Calculated properties

r2SCAN+SOC run on orthorhombic CsLi2Sb (100) [#59], film thickness 4.8 Å finished: theoretical minimum direct band gap = 1.411 eV
DFT-r2SCAN run on orthorhombic In2AlP3 (110) [#36], film thickness 11.9 Å finished: VBM depth below vacuum = 5.64 eV
DFT-r2SCAN run on monoclinic CsPdBr3 [#12] finished: formation enthalpy = -1.20 eV per atom
DFT-PBEsol run on Pd7CuAs2 [I4/mmm] (remark: without LO-TO splitting) finished: maximum zone-center phonon frequency (no LO-TO splitting) = 243 cm^-1
DFT-HSE06 run on CaPd2In7 [I4/mmm], neutral In vacancy (10-fold site), 30-atom cell finished: D(E) averaged from about 0.4 eV below to about 0.4 eV above EF = 0.366 states/eV per atom
r2SCAN+SOC run on tetragonal Sr3BiS4 [#139], neutral H interstitial (H_i), 32-atom supercell finished: D(E) averaged from about 0.4 eV below to about 0.4 eV above EF = 0.125 states/eV per atom
PBEsol+U run on monoclinic AgMnBr3 [#12], substitutional Hg on the Ag site (Hg_Ag), 16.7% Hg doping finished: total magnetization of the cell = 29.03 Bohr magnetons, maximum atom-resolved spin moment = 4.587 Bohr magnetons
DFT-PBEsol run on rhombohedral MgNi2In4 (10-11) [#166], film thickness 7.4 Å finished: electron work function = 4.08 eV
rVV10 run on monoclinic Pb4Sn2S5Se [#6], substitutional As on the S site (As_S) (site 1 of 5), site fraction 1/20 (remark: doubtful) finished: substitution energy E_sub = 1.64 eV
DFT-HSE06 run on RbCaCl3 [P4/mbm] finished: theoretical band gap Eg = 6.55 eV
DFT-PBEsol run on orthorhombic CsLiCu2Br4 (100) [#23], film thickness 9.8 Å finished: theoretical band gap Eg = 2.51 eV
PET-MAD-S 1.6 (machine-learned potential) run on Sc2VNi9 [P4/mmm], Nb substituting for V, 1 in 4 finished: substitution energy E_sub = -0.14 eV